1. clean Si(001)-(2×1) with rebonded SB steps, reaction Si3H8(g) → SiH(SiH3)2* + H* (dissociative adsorption) at the two atoms of the upper terrace's last dimer (bare Si and bare Si), 4.73 nm² cell: RPBE//r2SCAN+rVV10 (remark: not checked against measurements; the steps were kept buckled, though a level form with spins is lower in some methods) binding energy before reaction (negative if bound) 0.18 eV, product energy referenced to the separated reactants -1.57 eV
2. hydroxylated α-cristobalite SiO$_{2}$(101) (4.9 OH/nm², single silanols), etch step (*O)3Si(OH) + H3PO4(g) → (*O)2Si(OH)(OPO(OH)2) + *OH (H3PO4 breaking the Si-O back bond), 1.63 nm² cell: RPBE//r2SCAN+rVV10 (remark: not checked against measurements) binding energy of the reactant to the surface (negative if bound) -0.62 eV, relative energy of the product (separated reactants = 0) 1.15 eV, reaction energy E$_{rxn}$ of product formation at the best site located, referenced to infinitely separated reactants 0.08 eV